Computed values

Within r2SCAN meta-GGA, InGa3Al4N2P6 (Cm) is found to have an energy of mixing ΔE_mix (reference states: In2Al2NP3 and Ga2Al2NP3, both in space group P3m1) of 46.91 meV atom⁻¹.